According to DFT (r2SCAN), a mercury-for-gallium substitution (site 1 of 2) in monoclinic In3Ga2Al3P8 (indium gallium aluminum phosphide) (Cm) (1 of 4 replaced) (remark: doubtful: the moment doesn't fit the electron count, so bands are partly filled on this k-mesh) has a net spin magnetisation per cell of 0.529 μ_B and a largest atomic spin magnetic moment of 0.135 μ_B. At the DFT (LDA) level, an arsenic-for-tellurium substitution (site 2 of 3) in monoclinic HgCd4Se2Te3 (Cm) (1 of 9 replaced) (remark: doubtful: it includes the strain energy of another functional's geometry) shows a substitution energy E_sub of 0.93 eV.